Computed values

Q: What does r²SCAN give for Ca2Pt2Cd (space group Immm)?
A: The α_sol (flat surface) is 45 %, the LSPR quality factor −ε′/ε″ (λ = 633 nm) is 0.00, the reflectivity at 633 nm is 43 %, the light transmittance τ_v of a layer of thickness 10 nm under daylight illumination is 35 %, the polarization contrast in reflectance at 633 nm is 19 points and the plasma frequency anisotropy ω_p,mid/ω_p,max along the principal axes is 0.91.

Q: What does r²SCAN give for C14 Laves phase CaCd2?
A: The α_sol (flat surface) is 28 %, the LSPR quality factor −ε′/ε″ (λ = 555 nm) is 0.80, the reflectivity at 555 nm is 68 %, the light transmittance τ_v of a layer of thickness 10 nm under daylight illumination is 30 % and the polarization contrast in reflectance at 555 nm is 7 points.